Calculated properties

Crystal  Method  Remark  Result
isolated Sb adatom on Zn(0001)  DFT-PBEsol  the same calculation in r2SCAN+rVV10 missed its lab check on barriers  lowest-barrier direction's hop activation energy 0.118 eV
single Co adatom on monolayer h-BN under 3% of biaxial tension  rev-vdW-DF2  the same calculation in r2SCAN+rVV10 missed its lab check on barriers; a closer site of lower spin may have been missed  lowest-barrier direction's hop activation energy 0.133 eV
single adatom of Cl on a one-layer-thick MoSe2 sheet  rev-vdW-DF2  the same calculation in r2SCAN+rVV10 missed its lab check on barriers  lowest-barrier direction's hop activation energy 0.118 eV
isolated In adatom on Nb(110)  RPBE  the same calculation in r2SCAN+rVV10 missed its lab check on barriers  lowest-barrier direction's hop activation energy 0.078 eV
isolated S adatom on Au(111)  DFT-PBEsol  the same calculation in r2SCAN+rVV10 missed its lab check on barriers  lowest-barrier direction's hop activation energy 0.480 eV
a single P adatom on bare AlN(10-10)  HSE06//r2SCAN+rVV10  the same calculation in r2SCAN+rVV10 missed its lab check on barriers; assumes that the spin changes freely along the path  lowest-barrier direction's hop activation energy 1.413 eV; activation energy for surface diffusion by hopping, second-lowest-barrier direction 2.257 eV
a single Cr adatom on Si(111), with one F on each top Si atom  r2SCAN+rVV10  this method missed its lab check on barriers; an idealized termination  lowest-barrier direction's hop activation energy 0.128 eV
a single Pb adatom on monolayer MoTe2  rev-vdW-DF2  the same calculation in r2SCAN+rVV10 missed its lab check on barriers  lowest-barrier direction's hop activation energy 0.089 eV
isolated Al adatom on W(110) under 3% biaxial tensile strain  DFT-PBEsol  not checked against measurements  lowest-barrier direction's hop activation energy 0.578 eV
adsorbed Na monomer on clean ZrO2(-111) (monoclinic phase)  rev-vdW-DF2  the same calculation in r2SCAN+rVV10 missed its lab check on barriers  lowest-barrier direction's hop activation energy 0.425 eV; activation energy for surface diffusion by hopping, second-lowest-barrier direction 0.492 eV
individual Nb atom on an uncovered GaN(10-10) substrate  rev-vdW-DF2  the same calculation in r2SCAN+rVV10 missed its lab check on barriers; the adatom is metastable, as it's lower once it enters or rearranges the surface; assumes that the spin changes freely along the path  lowest-barrier direction's hop activation energy 1.574 eV; activation energy for surface diffusion by hopping, second-lowest-barrier direction 3.899 eV
individual Mn atom on an uncovered GaAs(110) substrate  HSE06//r2SCAN+rVV10  the same calculation in r2SCAN+rVV10 missed its lab check on barriers  lowest-barrier direction's hop activation energy 0.417 eV; activation energy for surface diffusion by hopping, second-lowest-barrier direction 1.213 eV
isolated Zr adatom on Ir(100)  r2SCAN+rVV10  this method missed its lab check on barriers  lowest-barrier direction's hop activation energy 1.077 eV; Ea (exchange mechanism, adatom with surface atom) 1.705 eV
isolated Cu adatom on Ag(100)  RPBE  the same calculation in r2SCAN+rVV10 missed its lab check on barriers  lowest-barrier direction's hop activation energy 0.571 eV; Ea (exchange mechanism, adatom with surface atom) 0.376 eV
a single Bi adatom on monolayer 1T-PtSe2  rev-vdW-DF2  the same calculation in r2SCAN+rVV10 missed its lab check on barriers; assumes that the spin changes freely along the path  lowest-barrier direction's hop activation energy 0.120 eV
adsorbed V monomer on ML 1T-SnS2  r2SCAN+rVV10  this method missed its lab check on barriers; may depend on the cell and k-mesh; assumes that the spin changes freely along the path  lowest-barrier direction's hop activation energy 1.385 eV
individual Bi atom on an uncovered TaC(100) substrate  r2SCAN+rVV10  this method missed its lab check on barriers  lowest-barrier direction's hop activation energy 0.869 eV
Sn_1/α-Al2O3(0001) (adatom on the bare support)  rev-vdW-DF2  the same calculation in r2SCAN+rVV10 missed its lab check on barriers  lowest-barrier direction's hop activation energy 0.336 eV
a single Ru adatom on monolayer WS2 under 3% of biaxial tension  rev-vdW-DF2  the same calculation in r2SCAN+rVV10 missed its lab check on barriers  lowest-barrier direction's hop activation energy 0.988 eV
individual Si atom on an uncovered InAs(110) substrate  rev-vdW-DF2  the same calculation in r2SCAN+rVV10 missed its lab check on barriers; the adatom is metastable, as it's lower once it enters or rearranges the surface  lowest-barrier direction's hop activation energy 0.559 eV; activation energy for surface diffusion by hopping, second-lowest-barrier direction 0.858 eV
isolated Ge adatom on Ni(111)  RPBE  the same calculation in r2SCAN+rVV10 missed its lab check on barriers  lowest-barrier direction's hop activation energy 0.088 eV
isolated Re adatom on Mo(110)  RPBE  the same calculation in r2SCAN+rVV10 missed its lab check on barriers  lowest-barrier direction's hop activation energy 0.752 eV
lone Ag adatom on biaxially stretched single-layer MoS2 (3% tensile strain)  rev-vdW-DF2  the same calculation in r2SCAN+rVV10 missed its lab check on barriers  lowest-barrier direction's hop activation energy 0.061 eV
single Zn adatom on the diamond(111)–H surface at full termination, one H per top C site  DFT-PBEsol  the same calculation in r2SCAN+rVV10 missed its lab check on barriers; a barrier under about 0.01 eV isn't resolved  lowest-barrier direction's hop activation energy 0.002 eV
isolated Mn adatom on Cu(110)  RPBE  the same calculation in r2SCAN+rVV10 missed its lab check on barriers  lowest-barrier direction's hop activation energy 0.141 eV; activation energy for surface diffusion by hopping, second-lowest-barrier direction 0.982 eV; Ea (exchange mechanism, adatom with surface atom) 0.187 eV